DFT results

Ag2CoCrF7 (Imma); PBE+U; E_form: -2.21 eV atom⁻¹
Ni3Ag2Cu7 (P-4m2, tetragonal); DFT (PBEsol); E_form: 0.10 eV atom⁻¹
ordered Cd0.5Zn0.5S (P3m1, trigonal); DFT (PBEsol); E_form: -0.72 eV atom⁻¹
ordered ZnTe0.25Se0.75 (P-43m, cubic); DFT (r2SCAN); E_form: -0.76 eV atom⁻¹
Sr3HfZr2O9 (P4/mmm, tetragonal); LAK (remark: doubtful: it includes the strain energy of another functional's geometry); E_form: -3.65 eV atom⁻¹
C15 ScAl2 (Fd-3m, cubic); PW91; E_form: -0.51 eV atom⁻¹; vs experimental value: formation enthalpy = -141.6 kJ/mol (reaction calorimetry)
Mg3Mn3B4O12 (R3, rhombohedral); PBE+U; E_form: -2.70 eV atom⁻¹
AgIn (Pm-3m, cubic); PBE+D3 (remark: doubtful: it includes the strain energy of another functional's geometry); E_form: 0.03 eV atom⁻¹